Within r2SCAN+rVV10, one H2 molecule in SiO₂ in non-crystalline form (remark: a learned potential made the glass) is found to have an E_sol (most stable site, vs. free gas, < 0 if bound, median of 5 cells) of -0.12 eV and a zero-point-corrected solution energy at the lowest-energy site (gas-phase reference, negative when bound, median over 5 cells) of -0.08 eV.